1. C8H11Br3Ti in P-1, #2: r2SCAN+rVV10 conduction-band effective mass 20.00 m₀